Computed values

| formula | case | method | remark | initial-state O 1s binding-energy shift caused by the defect (one atom 3.5 Å from the defect's centre) [eV] | initial-state Si 2p binding-energy shift caused by the defect (one atom 3.6 Å from the defect's centre, the lower in value of 2 sorts there) [eV] | initial-state Si 2p binding-energy shift caused by the defect (one atom 3.6 Å from the defect's centre, the higher in value of 2 sorts there) [eV] | initial-state O 1s binding-energy shift caused by the defect (one atom 4.0 Å from the defect's centre) [eV] | initial-state O 1s binding-energy shift caused by the defect (one atom 4.2 Å from the defect's centre) [eV] |
|---|---|---|---|---|---|---|---|---|
| monoclinic HfO$_2$(001) film on an amorphous SiO$_2$ substrate | O vacancy (charge +2; 2.0 Å into the amorphous SiO2 from the interface; nearest its centre are O at 1.9 Å, O at 2.5 Å and Si at 2.6 Å) in a stack | PBEsol on HSE06 geometries | atoms' shifts narrowly missed their lab check; one small model of the interface; atoms move off their sites | 0.88 | 0.48 | 0.72 | 0.57 | 0.45 |